- NbSSe, point defect Bi_Nb in a sheet, doped with 8.33% bismuth: PBEsol (remark: doubtful) work function 5.85 eV
- ordered Hf₀.₅Zr₀.₅SeTe (P2/m), two-dimensional (2D) nanosheet, 4-layer: rev-vdW-DF2 work function 4.89 eV